| Formula | Symmetry | Case | Method | Remark | Result |
|---|---|---|---|---|---|
| indium gallium zinc oxide | P2/m | Zn<sub>Ga</sub>–V<sub>Ga</sub> pair, ordered cation arrangement, net magnetization 1 μB (q = -1), 0 μB (q = -2) | HSE06 + one-dimensional multiphonon theory | one charge is never the lowest (negative U); the spin is unsure; the pair isn't bound at some charges; one vibration describes it poorly; from an extrapolated curve; other routes probably dominate; such values missed their lab check badly, and real capture can be far faster | direct multiphonon capture cross-section at 300 K (hole capture at charge -2) 3.7e-15 cm²; direct multiphonon capture cross-section at 150 K (hole capture at charge -2) 1.9e-15 cm²; direct multiphonon capture cross-section at 450 K (hole capture at charge -2) 6.5e-15 cm²; direct multiphonon capture coefficient at 300 K (hole capture at charge -2) 3e-08 cm³/s; activation energy of the capture cross-section near 300 K (hole capture at charge -2) 0.04 eV |
| wurtzite zinc monoxide | P6<sub>3</sub>mc | Ga<sub>Zn</sub>–V<sub>O</sub> pair, spin magnetic moments of 0 and 1 μB in charge states +3 and +2, respectively, metastable in charge state +3 | HSE06 + one-dimensional multiphonon theory | one charge is never the lowest (negative U); the pair isn't bound at some charges; from an extrapolated curve; near or past the s-wave limit, so it only shows fast capture; such values missed their lab check badly, and real capture can be far faster | direct multiphonon capture cross-section at 300 K (electron capture at charge +3) 1.2e-11 cm²; direct multiphonon capture cross-section at 150 K (electron capture at charge +3) 2e-11 cm²; direct multiphonon capture cross-section at 450 K (electron capture at charge +3) 8.5e-12 cm²; direct multiphonon capture coefficient at 300 K (electron capture at charge +3) 0.00029 cm³/s; activation energy of the capture cross-section near 300 K (electron capture at charge +3) -0.02 eV |
| 4H-SiC | P63mc | Be on Si's site next to Mg on Si's site, on the hexagonal site of Si and the hexagonal site of Si, net spin 1 μB at charge -1 and 0 μB at charge -2, in a metastable form at charge -2 | HISS + one-dimensional multiphonon theory with HSE06 coupling | the spin is unsure; from an extrapolated curve; other routes probably dominate; such values missed their lab check badly, and real capture can be far faster | direct multiphonon capture cross-section at 300 K (hole capture at charge -2) 4.4e-16 cm² |
| rutile tin(IV) oxide | - | N<sub>O</sub> defect, net spin moment: 1 μB for charge 0, 0 μB for charge -1 | r²SCAN + one-dimensional multiphonon theory with HSE06 coupling | from an extrapolated curve; other routes probably dominate; such values missed their lab check badly, and real capture can be far faster | direct multiphonon capture cross-section at 300 K (hole capture at charge -1) 5.3e-15 cm² |
| bixbyite diindium trioxide | - | Au<sub>In</sub> defect, 6-fold O-coordinated In site, mean distance 2.19 Å, total magnetic moment 1 μB for q = +1 and 0 μB for q = 0, metastable configuration for q = +1 | HISS + one-dimensional multiphonon theory with HSE06 coupling | one charge is never the lowest (negative U); other routes probably dominate; such values missed their lab check badly, and real capture can be far faster | direct multiphonon capture cross-section at 300 K (electron capture at charge +1) 1.5e-16 cm² |
| baddeleyite-type hafnium(IV) oxide | - | C<sub>O</sub>–Si<sub>Hf</sub> pair, 4-fold Hf-coordinated O site, mean distance 2.20 Å, total magnetic moment 0 μB for q = +2 and 1 μB for q = +1, metastable configuration for q = +2 | r²SCAN + one-dimensional multiphonon theory with HSE06 coupling | it has rearranged away from the named sites; one charge is never the lowest (negative U); the host also self-traps holes; such values missed their lab check badly, and real capture can be far faster | direct multiphonon capture cross-section at 300 K (hole capture at charge +1) 1.4e-18 cm² |
| β-trisilicon tetranitride | - | H<sub>i</sub>–H<sub>i</sub> pair, spin magnetic moments of 1 and 0 μB in charge states -1 and -2, respectively, metastable in charge state -1 | HSE06 + one-dimensional multiphonon theory | one charge is never the lowest (negative U); the pair isn't bound at some charges; such values missed their lab check badly, and real capture can be far faster | direct multiphonon capture cross-section at 300 K (electron capture at charge -1) 1.2e-20 cm²; direct multiphonon capture cross-section at 150 K (electron capture at charge -1) 1e-21 cm²; direct multiphonon capture cross-section at 450 K (electron capture at charge -1) 6.1e-20 cm²; direct multiphonon capture coefficient at 300 K (electron capture at charge -1) 1.6e-13 cm³/s; activation energy of the capture cross-section near 300 K (electron capture at charge -1) 0.10 eV |
| hexagonal boron nitride | - | V<sub>B</sub> defect, spin magnetic moments of 1 and 0 μB in charge states -2 and -3, respectively, metastable in charge state -3 | HISS + one-dimensional multiphonon theory with HSE06 coupling | an unsure charge correction; the repulsion is overstated; such values missed their lab check badly, and real capture can be far faster | direct multiphonon capture cross-section at 300 K (electron capture at charge -2) 1.4e-23 cm² |
| alpha-aluminum(III) oxide | R-3c | C<sub>O</sub> defect, net spin moment: 0 μB for charge +2, 1 μB for charge +1 | HISS + one-dimensional multiphonon theory with HSE06 coupling | it has rearranged away from the named sites; a lower electronic state was found; one charge is never the lowest (negative U); the carrier changes its orbital on the way; depends on where the coupling is taken; such values missed their lab check badly, and real capture can be far faster | direct multiphonon capture cross-section at 300 K (hole capture at charge +1) 3.9e-22 cm² |
| rutile titanium(IV) oxide | P4<sub>2</sub>/mnm | Ir<sub>Ti</sub> defect, net spin moment: 2 μB for charge +1, 1 μB for charge 0 | DD-r²SCAN + one-dimensional multiphonon theory with HSE06 coupling | depends on the cell's size; other routes probably dominate; depends on where the coupling is taken; such values missed their lab check badly, and real capture can be far faster | direct multiphonon capture cross-section at 300 K (electron capture at charge +1) 1.5e-21 cm² |
| wurtzite gallium mononitride | - | Li<sub>Ga</sub>–Mg<sub>Ga</sub> pair, net spin moment: 2 μB for charge +1, 1 μB for charge 0 | DD-r²SCAN + one-dimensional multiphonon theory with HSE06 coupling | the same atoms are lower as another defect; other routes probably dominate; such values missed their lab check badly, and real capture can be far faster | direct multiphonon capture cross-section at 300 K (electron capture at charge +1) 5.5e-24 cm² |
| rutile GeO2 | P42/mnm | Mo on Ge's site, net spin 0 μB at charge +2 and 1 μB at charge +1 | HSE06 + one-dimensional multiphonon theory | other routes probably dominate; such values missed their lab check badly, and real capture can be far faster | direct multiphonon capture cross-section at 300 K (electron capture at charge +2) 6.4e-23 cm²; direct multiphonon capture cross-section at 150 K (electron capture at charge +2) 8.8e-24 cm²; direct multiphonon capture cross-section at 450 K (electron capture at charge +2) 6.4e-22 cm²; direct multiphonon capture coefficient at 300 K (electron capture at charge +2) 1.4e-15 cm³/s; activation energy of the capture cross-section near 300 K (electron capture at charge +2) 0.12 eV; direct multiphonon capture cross-section at 300 K (hole capture at charge +1) 7.1e-22 cm² |